DFT results

interstitial O2 molecule in a-InGaZnO of composition In:Ga:Zn = 4:1:1, at a site next to a void, relaxing in charge state 0 to triplet O2 with one O–Zn bond of 2.33 Å and the other O not bonded to any metal | DD-PBE0 (remark: a learned potential made the glass; not checked against measurements, and a related check on crystals missed; one site in one model) | effective Hubbard correlation energy U of the defect: -0.14 eV
interstitial H near the Si(110)/SiO2 interface, 0.0 Å into the Si from interface 2, bonded to 1 O at charge +1, bonded to 1 Si at charge -1 | DFT (r2SCAN) (remark: one site in one model; its depth differs with its charge; the same calculation in HSE06 missed its lab check) | spacing of the (q/q−1) and (q+1/q) charge transition levels, U_eff = ε(q/q−1) − ε(q+1/q), at q = 0: -0.34 eV
O_i defect in amorphous In-Ga-Zn oxide, cation ratio In:Ga:Zn = 1:2:1, at a site where it rests at charge 0 as a peroxide ion, with O bonded to Zn at 2.08 Å, Ga at 2.17 Å, In at 2.22 Å, and O bonded to Ga at 2.12 Å, In at 2.18 Å | HISS (remark: a learned potential made the glass; not checked against measurements, and a related check on crystals missed; a single hole may be bound too weakly; one site in one model; a lower form of another sort isn't counted) | effective Hubbard correlation energy U of the defect: -1.46 eV
nitrogen substituting for oxygen in amorphous indium gallium zinc oxide (In:Ga:Zn = 2:2:1), in place of an O atom that was bonded to four In atoms at 2.10, 2.11, 2.16 and 2.65 Å | HSE06 (relaxed in HSE06) (remark: a learned potential made the glass; not checked against measurements, and a related check on crystals missed; one site in one model) | effective Hubbard correlation energy U of the defect: -0.34 eV